Calculated properties

Calculations on conduction electrons in high-temperature clinoenstatite (magnesium metasilicate) (C2/c) with r²SCAN+SOC yield a 900 K Seebeck coefficient when doped to 1e+18 carriers per cubic centimeter of -532 uV/K, a 900 K Seebeck coefficient when doped to 1e+19 carriers per cubic centimeter of -336 uV/K and a 900 K Seebeck coefficient when doped to 1e+20 carriers per cubic centimeter of -154 uV/K.